DFT results

substitutionally Ge-doped InAlP$_{2}$ (P-4m2, 1.56% of P sites, 3.4×10²⁰ cm⁻³), ordered alloy, periodic array of neutral dopants, at the undoped r2SCAN lattice, site symmetry mm2 / r2SCAN (remark: not checked against measurements) / mean bond distance between the germanium atom and its first neighbours: 2.536 Å / shortest Ge nearest-neighbor distance: 2.437 Å / maximum nearest-neighbour distance of Ge: 2.635 Å / displacement of the Ge atom from its ideal lattice site: 0.13 Å / magnetic moment per dopant atom: 0.99 μB / mean bond distance between the atom to be replaced and its first neighbours in the perfect host crystal: 2.463 Å
α-Ga$_{2}$O$_{3}$ (R-3c) with a 3.12% Ge fraction on the Ga sublattice (1.3×10²¹ cm⁻³), periodic array of neutral dopants, at the undoped r2SCAN lattice, site symmetry 3 / r2SCAN (remark: not checked against measurements) / mean bond distance between the germanium atom and its first neighbours: 1.931 Å / shortest Ge nearest-neighbor distance: 1.873 Å / maximum nearest-neighbour distance of Ge: 1.989 Å / displacement of the Ge atom from its ideal lattice site: 0.06 Å / mean bond distance between the atom to be replaced and its first neighbours in the perfect host crystal: 1.999 Å